When CsCl-type LiAg (Pm-3m) (-2% uniaxial strain along [110]) is calculated with PET-OMat-S (machine-learned potential), the strain energy Es is 0.450 meV/atom and the longitudinal stress in uniaxial tension (+) or compression (−) is -0.375 GPa.

We ran PBE on orthorhombic Al4As2PSb (Pmm2) (uniaxial ε_[100] = +2.4%, ε⊥ = 0) and found that its strain energy Es is 5.096 meV/atom and its longitudinal stress in uniaxial tension (+) or compression (−) is 2.772 GPa.

When tetragonal O6PbSn2Sr (I-42m) (uniaxial ε_[001] = +2%, ε⊥ = 0) is calculated with PBE (remark: doubtful), the strain energy Es is 3.755 meV/atom.

When tetragonal copper(II) oxide (P4_2/mmc) (uniaxially strained by -2% along [100]) is calculated with PET-OMat-S (machine-learned potential), the strain energy Es is 2.108 meV/atom and the longitudinal stress in uniaxial tension (+) or compression (−) is -3.120 GPa.

We ran PET-MAD-S 1.6+D3(BJ) (machine-learned potential) on beta-Y2Si2O7 (C2/m) (-1.5% biaxial strain in the (001) plane) and found that its strain energy Es is 3.777 meV/atom and its average in-plane stress (tensile positive) is -3.134 GPa.

When monoclinic Li4Mn3Nb3O16Te2 (Cm) (uniaxially strained by -2.4% along [010]) is calculated with PET-OMat-S (machine-learned potential) (remark: not the ground state), the strain energy Es is 3.267 meV/atom and the longitudinal stress in uniaxial tension (+) or compression (−) is -3.475 GPa.

We ran PBEsol on tetragonal Ba2O6PbZr (I4/m) (under biaxial strain of +1.6% in the (001) plane) and found that its strain energy Es is 5.411 meV/atom and its average in-plane stress (tensile positive) is 3.817 GPa.

When a 2D sheet of PdPtS2Se2 (uniaxial ε = +1.5% along the shortest lattice translation) is calculated with PW91, the strain energy Es is 1.886 meV/atom and the in-plane uniaxial stress (+ tensile, − compressive) is 0.734 N/m.

We ran PBEsol on hexagonal lanthanum scandium oxide (P6_3/mmc) (uniaxial ε_[0001] = +3%, ε⊥ = 0) and found that its strain energy Es is 7.873 meV/atom and its longitudinal stress in uniaxial tension (+) or compression (−) is 5.900 GPa.

We ran MACE-MPA-0 (machine-learned potential) on monoclinic CoPtSi2 (P2_1) (under biaxial strain of -3% in the (001) plane) and found that its strain energy Es is 5.088 meV/atom and its average in-plane stress (tensile positive) is -1.911 GPa.

When trigonal AlAs2Ga2P (P3m1) (uniaxially strained by -2.4% along [0001]) is calculated with GFN1-xTB (tight binding), the strain energy Es is 3.915 meV/atom and the longitudinal stress in uniaxial tension (+) or compression (−) is -2.426 GPa.

We ran PBE on MgScAlO4 (R3m) (+0.8% uniaxial strain along [11-20]) and found that its strain energy Es is 0.372 meV/atom and its longitudinal stress in uniaxial tension (+) or compression (−) is 1.440 GPa.